Computed values

Formula  Case  Method  Remark  Force on the projectile [eV/Å]  Distance from the projectile to the nearest O atom [Å]  Depth of the projectile (below the host's highest atom, negative above it) [Å]  Kinetic energy of the projectile [eV]
α-cristobalite SiO2(101) with 4.9 single silanols per nm², after adding 4.9 HCl per nm²  one impact of a neutral 50 eV Ar atom, incident along the normal, aimed at a point 0.1 Å from the highest Si atom, on a line that passes 1.42 Å from Cl 2.3 Å above the top and 0.07 Å from H 0.8 Å above the top, slab at 0 K, at the moment of the greatest force on the projectile  r2SCAN molecular dynamics  one trajectory, not a mean  31.6  1.60  -1.32  21.75